Calculated properties

1. individual Ti adatom on Al(111) at +3% (tensile) in-plane biaxial strain: PBEsol (remark: not checked against measurements) ΔE_hop, easy direction 0.212 eV, activation barrier for atomic exchange between the adatom and the surface layer 0.258 eV
2. Ga2O3 (amorphous), Ga atom (neighbours O at 1.81, 1.85 and 1.88 Å; H at 1.56 Å; nearest metal Ga at 3.08 Å; 1.56 Å from the defect) at an O vacancy holding one H (charge 0; as H on metal; the missing O was bonded to 3 Ga; nearest metals Ga at 1.9 Å, Ga at 2.1 Å, Ga at 2.3 Å, Ga at 3.1 Å and Ga at 3.1 Å): r2SCAN (remark: not checked against measurements; a learned potential made the glass; this method's Ga and In couplings were 30 to 70% too small in two measured radicals; the isotropic part lacks core polarization; this form is never the stable one in HSE06) a_iso for ⁶⁹Ga 409 MHz, ⁶⁹Ga principal hyperfine coupling (smallest in magnitude) 398 MHz, intermediate-magnitude principal value of the ⁶⁹Ga hyperfine tensor 398 MHz, largest-magnitude ⁶⁹Ga A-tensor principal component 433 MHz